DFT results

Calculations on Ti4Mo4C3N [I4mm, #107] with BEEF-vdW yield a D(E) averaged from about 0.4 eV below to about 0.4 eV above EF of 0.397 states/eV per atom.